isolated Ag adatom on Ir(111) by DFT-PBEsol (remark: the same calculation in r2SCAN+rVV10 missed its lab check on metal adatoms) → adsorption energy relative to the free atom (negative = bound) -2.863 eV
dissociative electron attachment to gas-phase Bi(SH) giving Bi⁻ + SH by B2GP-PLYP-D3(BJ)//ωB97X-D3(BJ) (remark: not checked against measurements) → 0 K thermochemical threshold energy 1.22 eV
gas-phase dissociative ionization e⁻ + IrCp(PH3) → Ir(PH3)⁺ + Cp + 2 e⁻ by B2GP-PLYP-D3(BJ)//ωB97X-D3(BJ) (remark: not checked against measurements) → 0 K thermochemical threshold energy 10.79 eV
Ga grain-boundary diffusion in fcc Al along the Σ5 (210)[001] symmetric tilt boundary by RPBE (remark: the same calculation in r2SCAN missed its lab check) → ΔE_seg (reference: most stable solute site in bulk Al, negative = segregation favored) -0.20 eV
TaF3 + O⁻ channel of DEA to gaseous TaOF3 by r2SCAN-D4//ωB97X-D3(BJ) (remark: not checked against measurements) → 0 K thermochemical threshold energy 6.76 eV
a shorted capacitor of wurtzite Zn0.67Mg0.33O (0001) between Ti-ended TiN(111) electrodes, 8 cation planes thick, ordered alloy with zigzag chains of the rarer cation, rock-salt TiN strained to fit the film, single domain, at the interface that the polarization points toward by r2SCAN+rVV10 (remark: not checked against measurements; the electrode is strained by up to 6.1%; an interface reacted; the film reconstructed here) → height of the first electrode layer above the film's outermost cations 2.70 angstrom, Δz_buckling (first electrode layer) 0.04 angstrom, net charge of the nearer electrode half by Bader partitioning, normalised to interface area 10.08 e/nm², mean QTAIM charge of the outermost O atoms in the film -1.41 e, Δz_max of the film's O beyond its outermost cations 1.42 angstrom
AlH3 adsorbed on the Al/Rh termination of RhAl(110) by rev-vdW-DF2 → adsorption zero-point energy difference, adsorbed minus free state 0.04 eV, Bader net charge Q_ads 0.71 e, ΔΦ upon adsorption (1 adsorbate per 1.01 nm²) -0.14 eV, top harmonic vibrational frequency of the adsorbed species 1915 cm-1
CoSi2 in Fm-3m, free-standing (100) nanofilm (thickness 0.71 nm), 5-atomic-layer slab, Si termination on both surfaces, ordered H overlayer adsorbed on the upper one at a coverage of 7.1 atoms/nm² by PBEsol on rescaled r2SCAN geometries (remark: this method missed its lab check on elements' work functions) → average work function of the top and bottom surfaces 4.73 eV
CH2CHC surface species on a NiSi2(111) slab with silicon termination by rev-vdW-DF2 → nearest-neighbour C_ads–Si_surf distance 1.80 angstrom, nearest-neighbour C_ads–Ni_surf distance 2.02 angstrom, longest C-C bond length in the adsorbate 1.50 angstrom, d_max(C-H) within the adsorbate 1.11 angstrom
wurtzite AlN containing 33.3 at.% gadolinium relative to total cations, (0001) thin film under -3% biaxial strain, one quasirandom Al32Gd16N48 supercell by r2SCAN+rVV10 → density ρ 5.688 g/cm3, effective IR-active phonon frequency for E ⊥ c 525 cm-1, effective polar optical phonon frequency parallel to the c axis 488 cm-1
initially bare rutile SnO2(110), after adsorbing 3.1 HCl per nm², 1.29 nm² cell by r2SCAN+rVV10 (remark: from a provisional projection; sensitive to the slab's thickness) → H-O ICOHP (avg.), added H attached to 1 O -9.04 eV, mean hydrogen–oxygen bond order (ICOBI) for added hydrogen bound to 1 O 0.75
amorphous In-Ga-Zn oxide (In:Ga:Zn = 3:1:2), In atom (bonded to 6 O; 2.36 Å from the defect) at an O vacancy holding one H (charge -1; as H on metal; the missing O was bonded to 2 In, 1 Ga and 1 Zn; nearest metals Zn at 1.9 Å, Ga at 2.0 Å, In at 2.1 Å, In at 2.4 Å and Ga at 3.4 Å) by DFT-r2SCAN (remark: such values missed their lab check, which had only other elements; a learned potential made the glass; it may ionize in a larger cell; metals trap two of the electrons, and in HSE06 such forms are almost never as stable as charge +1) → indium-115 quadrupolar coupling C_Q 185 MHz, quadrupolar asymmetry 0.87